Computed values

With DFT (PBEsol), we obtain for Mg2NaKAs2 (P4mm, tetragonal) a formation energy of -0.64 eV/atom.
With LAK, we obtain for Y3O4I (P4/mmm, tetragonal) (remark: doubtful: it includes the strain energy of another functional's geometry) a formation energy of -3.49 eV/atom.